DFT results

Formula & Space group & Method & Result \\
\hline
Ti3Ge & Pm-3n & MACE-MPA-0 (machine-learned potential) & VRH shear modulus G 70.97 GPa; Hill Young's modulus EH 183.3 GPa; C11 254.7 GPa; C12 92.82 GPa; C44 65.00 GPa; Poisson's ratio (Voigt–Reuss–Hill average) 0.292 \\
manganese iron silicide (Mn₄Fe₅Si₃) & Imm2 & SevenNet-0 (machine-learned potential) & VRH shear modulus G 65.31 GPa; Hill Young's modulus EH 175.1 GPa; Poisson's ratio (Voigt–Reuss–Hill average) 0.340; longitudinal wave velocity of the polycrystalline aggregate 6.082 km s⁻¹; isotropic aggregate VS 2.992 km s⁻¹; Debye temperature derived from elastic moduli 448.9 K \\
vanadium chromium carbide (V₂Cr₂C₃) & C2/m & MACE-MPA-0 (machine-learned potential) & VRH shear modulus G 147.7 GPa; Hill Young's modulus EH 372.6 GPa; Poisson's ratio (Voigt–Reuss–Hill average) 0.261; longitudinal wave velocity of the polycrystalline aggregate 8.687 km s⁻¹; isotropic aggregate VS 4.937 km s⁻¹; Debye temperature derived from elastic moduli 772.4 K \\
WTeO6 & P-3 & MACE-MPA-0 (machine-learned potential) & VRH shear modulus G 88.26 GPa; Hill Young's modulus EH 189.0 GPa; highest zone-center phonon frequency of the computed cell 990.6 cm-1; ΔE vs. R3̄ order -7.030 meV/atom; Poisson's ratio (Voigt–Reuss–Hill average) 0.071; longitudinal wave velocity of the polycrystalline aggregate 5.381 km s⁻¹ \\